Simulation summary

Compound & Symmetry & Case & Functional & Remark & Volume [Å³/atom] \\
\hline
MoSSe & P-3m1 & -4.5% biaxial strain in the (0001) plane & GFN1-xTB (tight binding) & doubtful: it relaxed to a cell whose proportions differ from the given one's by over 8% & 17.7 \\
Rb2FBr & P4/mbm & +0.5% uniaxial strain along [100] & PBE & - & 32.5 \\